DFT results

TASK gives near-interface Al_Ga plus F in an a-HfO₂/a-InGaZnO₄ stack (1.0 Å from interface 1 on the amorphous InGaZnO₄ side) (remark: one site in one model; a metastable level in HSE06; the passivant doesn't stay bonded at the defect; includes a wider rearrangement of the stack; involves a charge at which the stack's own anions bond to each other; the same calculation in HSE06 missed its lab check) a transition level above valence band of amorphous InGaZnO4 (+1/0) of 1.15 eV. HISS predicts that a Ga vacancy near the amorphous SiO₂/amorphous InGaZnO₄ interface (2.6 Å from interface 1 on the amorphous InGaZnO₄ side) (remark: one site in one model; the defect moves or rebonds away from this site; includes a wider rearrangement of the stack; the same calculation in HSE06 missed its lab check) has a transition level above valence band of amorphous InGaZnO4 (+2/-1) of 1.47 eV.